First-principles data

Ti₄Ta₃VN₄ (I4mm) / r2SCAN meta-GGA (remark: doubtful: the cell and its end members may not have kept one structure) / energy of mixing ΔE_mix (reference states: TiVN and TiTaN, both in space group P4/nmm): 53.84 meV atom⁻¹